{"formula": "rhombohedral Mn₃Na₃NiS₈", "sg": "R3̄m", "xc": "r²SCAN", "nearest-neighbour Ni–S distance [angstrom]": 2.36, "nearest-neighbour Mn–S distance [angstrom]": 2.40, "nearest-neighbour Na–S distance [angstrom]": 2.81}
{"formula": "trigonal Au₂BaLaZn₂", "sg": "P3̄m1", "xc": "r²SCAN", "reflectance at 450 nm [%]": 57, "reflectance at 550 nm [%]": 61, "reflectance at 633 nm [%]": 73, "reflectance at 650 nm [%]": 72}
{"formula": "monoclinic Eu₃NaO₁₂Ti₄", "sg": "Pm", "xc": "r²SCAN", "mean net atomic charge of Na from Bader analysis [e]": 0.89, "mean net atomic charge of Eu from Bader analysis [e]": 1.82, "mean net atomic charge of Ti from Bader analysis [e]": 2.32, "mean net atomic charge of O from Bader analysis [e]": -1.30}
{"formula": "orthorhombic Bi₃Zr", "sg": "Cmcm", "xc": "r2SCAN+rVV10", "average volume per atom [A^3/atom]": 27.8}
{"formula": "tetragonal Ir₉NbZr₂", "sg": "P4/mmm", "xc": "r²SCAN", "formation energy per atom [eV atom⁻¹]": -0.77}
{"formula": "orthorhombic As₂SrZn", "sg": "Pnma", "xc": "r²SCAN", "mean Sr Bader volume [Å^3]": 19.3, "mean Zn Bader volume [Å^3]": 14.3, "mean As Bader volume [Å^3]": 29.4}
{"formula": "RaPuO4", "sg": "Pbcm", "xc": "r2SCAN+U", "size of the spin moment per plutonium atom with spin-orbit interaction included [μB]": 1.73, "total spin moment M_spin with spin–orbit coupling (SOC) [μB per formula unit]": 1.89}
{"formula": "orthorhombic Se₄Sr₃Y", "sg": "Cmmm", "xc": "r2SCAN+rVV10", "elastic tensor component C44 [GPa]": 25.1, "elastic tensor component C55 [GPa]": 61.3, "elastic tensor component C66 [GPa]": 25.7}